Calculated properties

According to DFT (PBE), Sc8Zr3Fe4 (space group Fm-3m) has a calculated gap between filled and empty bands at the mesh's k-points, which can be wider than the band gap (0 if under 0.1 eV) of 0.00 eV.

According to PBE+U, Ba3Co2Si4O14 (space group C2, no. 5) has a calculated gap between filled and empty bands at the mesh's k-points, which can be wider than the band gap (0 if under 0.1 eV) of 1.46 eV.

At the PBE+U level, Li5FeTi6O16 (space group Pm, no. 6) shows a calculated gap between filled and empty bands at the mesh's k-points, which can be wider than the band gap (0 if under 0.1 eV) of 2.23 eV.

According to PBE+U, La2TlCoO6 (space group P21/c) has a calculated gap between filled and empty bands at the mesh's k-points, which can be wider than the band gap (0 if under 0.1 eV) of 0.98 eV.

According to PBE+U, Ca2Mg2Fe6O13 (space group Pm, no. 6) has a calculated gap between filled and empty bands at the mesh's k-points, which can be wider than the band gap (0 if under 0.1 eV) of 0.45 eV.

At the DFT (r2SCAN) level, Co4Pb2O9F2 (space group C2/m, no. 12) shows a calculated gap between filled and empty bands at the mesh's k-points, which can be wider than the band gap (0 if under 0.1 eV) of 0.00 eV.

According to DFT (PBE), ErCoSi (space group Pnma, no. 62) (remark: 4f levels left out) has a calculated gap between filled and empty bands at the mesh's k-points, which can be wider than the band gap (0 if under 0.1 eV) of 0.00 eV.

According to DFT (r2SCAN), thallium pyrovanadate (Tl4V2O7) (space group P-3m1, no. 164) has a calculated gap between filled and empty bands at the mesh's k-points, which can be wider than the band gap (0 if under 0.1 eV) of 2.67 eV.

According to DFT (r2SCAN), NaCaNi2F7 (space group Imma) has a calculated gap between filled and empty bands at the mesh's k-points, which can be wider than the band gap (0 if under 0.1 eV) of 3.07 eV.

According to DFT (PBE), Nd3Pr2Mn19B6 (space group P6/mmm, no. 191) (remark: 4f levels left out) has a calculated gap between filled and empty bands at the mesh's k-points, which can be wider than the band gap (0 if under 0.1 eV) of 0.00 eV.

According to DFT (PBE), Lu3Ni2Si3 (space group Cmcm) has a calculated gap between filled and empty bands at the mesh's k-points, which can be wider than the band gap (0 if under 0.1 eV) of 0.00 eV.

At the PBE+U level, Rb6Cr2O7 (space group P21/c, no. 14) shows a calculated gap between filled and empty bands at the mesh's k-points, which can be wider than the band gap (0 if under 0.1 eV) of 2.17 eV.

According to DFT (r2SCAN), Sr3Ni2O5F2 (space group I4/mmm, no. 139) has a calculated gap between filled and empty bands at the mesh's k-points, which can be wider than the band gap (0 if under 0.1 eV) of 0.00 eV.

According to PBE+U, Tb2MnSbO7 (space group Imma, no. 74) (remark: 4f levels left out) has a calculated gap between filled and empty bands at the mesh's k-points, which can be wider than the band gap (0 if under 0.1 eV) of 0.33 eV.

At the DFT (r2SCAN) level, AgGeVO5 (space group C2/c, no. 15) shows a calculated gap between filled and empty bands at the mesh's k-points, which can be wider than the band gap (0 if under 0.1 eV) of 0.38 eV.

At the PBE+U level, EuPt5Sn (space group R-3, no. 148) shows a calculated gap between filled and empty bands at the mesh's k-points, which can be wider than the band gap (0 if under 0.1 eV) of 0.00 eV.